Tm₂O₂(CN₂) in #164 by DFT (r2SCAN) -> E(VB) − E(VB−1) 0.00 eV
Cs₂CdH₄ in #62 by DFT (r2SCAN) -> E(VB) − E(VB−1) 0.00 eV